rev-vdW-DF2//r2SCAN+rVV10 predicts that the reaction [C6H17N2Si]* + RuCpEt(CO)2 → [C6H17N2Si]Ru(C5H5)Et(CO)* + CO (RuCpEt(CO)2 = dicarbonyl(cyclopentadienyl)(ethyl)ruthenium) at a full inhibitor layer of bis(dimethylamino)dimethylsilane (bound by SiMe2(NMe2)2 → SiC6H17N2* + ½ H2; 1.9 per nm²) on clean ruthenium (0001) surface (surface cell area 1.57 nm²) (remark: not checked against measurements) has a reaction energy with the products still adsorbed, referenced to the separated reactants of 1.43 eV and a ΔE, separated reactants → separated products of 1.47 eV. r2SCAN+rVV10//rev-vdW-DF2 predicts that AlH(CH<sub>3</sub>)I* → Al(CH<sub>3</sub>)I* + H* on the Al-terminated Al<sub>3</sub>Ta(110) surface (remark: this method puts whole depositions too far uphill) has a ΔE of reaction with adsorbates at infinite separation of 0.69 eV. r2SCAN+rVV10//rev-vdW-DF2 gives the reaction OCHNCHO* → OCHNCO* + H* on Cu(111) (remark: not checked against measurements) a ΔE of reaction with adsorbates at infinite separation of 0.86 eV. r2SCAN+rVV10 gives the reaction PH* → P* + H* (decomposition of an adsorbed fragment; the group's H moves to a surface Ge atom that is bonded to its site) bridging neighbouring atoms of two dimers in one row (Ge and Ge) on otherwise clean Si(001)-2×1, with its top layer of Ge (2.36 nm² cell) (remark: not checked against measurements; the surface rearranged as it relaxed) a reaction energy for forming the product at the most favourable site found of -0.89 eV. optB88-vdW//rev-vdW-DF2 gives the reaction ring-C5* → CCCCC* on Mo(321) (ring-C5: a ring of bare carbon atoms) (remark: not checked against measurements) a ΔE of reaction with adsorbates at infinite separation of -1.90 eV. optB88-vdW//rev-vdW-DF2 predicts that the reaction CH3NCH* → CH3N* + CH* on W(110) (remark: not checked against measurements) has a ΔE of reaction with adsorbates at infinite separation of -1.29 eV. r2SCAN+rVV10 predicts that the reaction SiH3* → SiH2* + H* (decomposition of an adsorbed fragment; the group's H moves to a surface Ge atom that is bonded to its site, and its Si atom bonds to a surface Ge atom that is bonded to its site) at neighbouring atoms of two dimers in one row (Ge-SiH3 and Ge-H) on clean Ge(001)-(2×1) apart from the reaction site (2.56 nm² supercell) (remark: not checked against measurements) has a reaction energy for forming the product at the most favourable site found of -0.20 eV. rev-vdW-DF2 gives the bond scission of adsorbed CH<sub>2</sub>CH that gives C<sub>2</sub>H<sub>2</sub>* and H* on iridium (111) (remark: not checked against measurements) a ΔE of reaction with adsorbates at infinite separation of -0.35 eV. optB88-vdW//r2SCAN+rVV10 predicts that the reaction O-H* + RuCpEt(CO)2 → O-Ru(C5H5)(CO)2* + C2H6 (RuCpEt(CO)2 = dicarbonyl(cyclopentadienyl)(ethyl)ruthenium) at a full inhibitor layer of (dimethylamino)trimethylsilane (bound by SiMe3(NMe2) + H* → SiC3H9* + C2H7N; 0.7 per nm²) on model SiOCH: methylated a-SiO<sub>2</sub>, 2.8 Si-CH<sub>3</sub> nm⁻², 1.4 OH nm⁻² (surface cell area 1.45 nm²) (remark: not checked against measurements; one patch of a glass that a learned potential made; the slab may have a lower form) has a reaction energy with the products still adsorbed, referenced to the separated reactants of -0.17 eV and a ΔE, separated reactants → separated products of 0.20 eV. RPBE//rev-vdW-DF2 gives the fragmentation of adsorbed SiH<sub>2</sub>OCH<sub>3</sub> into CH<sub>3</sub>O and SiH<sub>2</sub> adspecies on Si-terminated NbSi<sub>2</sub>(10-12) (remark: not checked against measurements; the surface itself rearranges) a ΔE of reaction with adsorbates at infinite separation of -0.36 eV. ωB97M-V//r2SCAN+rVV10 gives the reaction N-H* + MoO2Cl2 → N-MoO2Cl* + HCl at a full inhibitor layer of CF3C2H4SH (bound by CF3C2H4SH + NH2* → C3H4SF3* + NH3; 3.4 per nm²) on a-Si<sub>3</sub>N<sub>4</sub> surface bearing 4.3 NH<sub>2</sub> groups and 4.3 NH groups per nm² (surface cell area 1.16 nm²) (remark: not checked against measurements; its edge-sharing tetrahedra may be unusually reactive; one patch of a glass that a learned potential made; the slab has a lower form) a reaction energy with the products still adsorbed, referenced to the separated reactants of 0.72 eV. r2SCAN+rVV10//rev-vdW-DF2 predicts that splitting of Al(CH<sub>2</sub>CHCH<sub>2</sub>)(C<sub>2</sub>H<sub>5</sub>)* into Al(C<sub>2</sub>H<sub>5</sub>)* + CH<sub>2</sub>CHCH<sub>2</sub>* on the mixed aluminum/cobalt-terminated CoAl(110) surface (remark: this method puts whole depositions too far uphill; the slab's lower magnetic state isn't used) has a ΔE of reaction with adsorbates at infinite separation of -0.22 eV. rev-vdW-DF2//r2SCAN+rVV10 gives the ligand transfer F* + BCl3 → Cl* + BFCl2, which hands Cl to the added Al atom (originally bonded to 5 F; already with 2 Cl in place of as many F) on α-AlF3(01-12) with one added AlF3 unit (1.92 nm² cell) (remark: not checked against measurements; a state may be metastable) a ΔE<sub>r</sub> between separated reactants and separated products, surface in its lowest-lying structure found of -0.16 eV. r2SCAN+rVV10 gives the reaction Si-F + NH3 → Si-NH2 + HF of one molecule with one Si-F bond in fluorosilicate glass (SiOF) with 7% F (modelled as Si36F8O68) (lowest found in a search over such bonds) (remark: this method missed its lab check on reaction energies; the glass is a bond-switching model) an energy of reaction (referenced to the free gas and pristine glass, with the byproduct desorbed to the gas phase, negative when favorable) of 0.70 eV. RPBE//rev-vdW-DF2 gives the reaction SiI2CH3* → CH3* + SiI2* on Si-terminated tetragonal MoSi2(112) (remark: not checked against measurements; a pose with a barely broken bond is lower) a ΔE of reaction with adsorbates at infinite separation of -0.12 eV. ωB97M-V//r2SCAN+rVV10 gives the reaction [I]* + HfCp(NMe2)3 → NMe2* + [I]Hf(C5H5)(NMe2)2 (HfCp(NMe2)3 = (cyclopentadienyl)tris(dimethylamido)hafnium) at a full inhibitor layer of iodoethane (bound by EtI → C2H5* + I*; 1.7 per nm²) on a-HfO<sub>2</sub> with a surface OH coverage of 6.7 per nm² (surface cell area 1.19 nm²) (remark: not checked against measurements; one patch of a glass that a learned potential made; other bonds change too) a ΔE, separated reactants → separated products of -0.85 eV.